{"formula": "BaAuCdGe2", "sg": "I-4m2", "xc": "hybrid DFT (HSE06)", "N(E) within ~0.2 eV of EF [states/eV per atom]": 0.233}